{"formula": "orthorhombic In₇La₃", "sg": "Cmmm", "xc": "r2SCAN meta-GGA", "formation energy [eV per atom]": -0.59}
{"formula": "CaPdIn", "sg": "P-62m", "case": "spin-orbit: if heavy", "xc": "r²SCAN with the coupling to phonons", "Sommerfeld coefficient γ in r2SCAN, with any correction for spin-orbit coupling [mJ/(mol K²)]": 6.09}
{"formula": "PrCo3Ni2", "sg": "P6/mmm", "xc": "r2SCAN meta-GGA", "density [g/cm³]": 8.42, "energy above competing phases [meV/atom]": 79, "states at Fermi level [per eV per atom]": 0.90}
{"formula": "orthorhombic magnesium tin nitride", "sg": "Pna2₁", "xc": "r²SCAN+rVV10", "volume [Å³ per atom]": 13.8}
{"formula": "monoclinic GaGe₂LiSe₆", "sg": "Cc", "xc": "HSEsol", "electronic permittivity": 5.82, "lowest optical vibration at Γ [cm⁻¹]": 38, "highest vibration at Γ, with the longitudinal shift [cm⁻¹]": 336}
{"formula": "Nb2GaC MAX phase", "sg": "P63/mmc", "xc": "r2SCAN meta-GGA", "formation energy [eV per atom]": -0.60}
{"formula": "NaAlTe2", "sg": "I4/mcm", "xc": "DD-r²SCANH with spin-orbit coupling", "calculated band gap [eV]": 2.37}
{"formula": "rhombohedral HfNa₂O₆W", "sg": "R3̄", "case": "(011̄5) surface plane", "xc": "r2SCAN meta-GGA", "remark": "perhaps lowered by a distortion", "surface energy [J/m²]": 1.31}
{"formula": "trigonal CaCd₂Sb₂", "sg": "P3̄m1", "xc": "r2SCAN meta-GGA", "density [g/cm³]": 5.84, "energy above competing phases [meV/atom]": -61, "cohesive energy [eV/atom]": 2.45}
{"formula": "L12 Rh₃Ta", "sg": "Pm3̄m", "case": "(111) surface plane", "xc": "r2SCAN meta-GGA", "work function [eV]": 4.94}
{"formula": "CrCo3As4", "sg": "Pm", "xc": "r2SCAN meta-GGA", "volume [Å³ per atom]": 14.1}
{"formula": "huntite-type yttrium gallium borate", "xc": "an independent-particle absorption spectrum (r²SCAN, shifted to HSE06's gap)", "calculated height of the onset of absorption above the band gap [eV]": 0.34, "birefringence at 589 nm": 0.063, "refractive index at 589 nm": 1.79}
{"formula": "tetragonal Hf₂PdSb₃", "sg": "P4̄m2", "xc": "DFT (PBEsol)", "shear modulus [GPa]": 40, "Young's modulus [GPa]": 107}
{"formula": "BaYCuS3", "sg": "Cmcm", "xc": "an optimally tuned hybrid (PBE-based)", "tuned share of exact exchange at short range [%]": 31.6, "spread of the Wannier function that it's tuned on [Å²]": 2.42}
{"formula": "orthorhombic Cd₆Mg₅", "sg": "Cmmm", "xc": "r²SCAN, for the best-conducting or the mean polarisation", "energy of the lowest plasmon for the best-conducting or the mean polarisation [eV]": 8.92}
{"formula": "LuZnGaO4", "sg": "R3m", "xc": "HSE06, on the structure from r²SCANh", "electronic permittivity in HSE06": 3.65}